Calculated properties

* tetragonal Ge1 La1 N1 Ru2 Si1 (I4mm): r2SCAN (remark: doubtful: the cell and its end members may not have kept one structure) energy of mixing from LaRu2Si2N and LaRu2Ge2N in the I4/mmm structure -0.606 meV/atom